r²SCAN+rVV10 predicts that one Ne atom in a-La2Si2O7 (at one cell's bottleneck, in a ring of 3 La, 2 Si and 5 O atoms, centred 1.39 Å from the nearest atom of the undisturbed glass, closest contact Ne to O 2.40 Å, at the transition state) (remark: a learned potential made the glass; bonds of the glass change; the energy may include a settling of the glass; the top is approximate, as no saddle converged) has a Bader charge of Ne of -0.04 e, a largest displacement of an atom of the glass of 1.33 Å and a strain energy of the glass of 1.13 eV.
r²SCAN+rVV10 gives one Ne atom in a-MgAl2O4 (most stable site in a single supercell, center 2.46 Å from the nearest unperturbed host atom, shortest guest–host distance d(Ne–Al) = 2.51 Å, static) (remark: a learned potential made the glass) a Bader charge of Ne of -0.06 e, a largest displacement of an atom of the glass of 0.09 Å and a strain energy of the glass of 0.05 eV.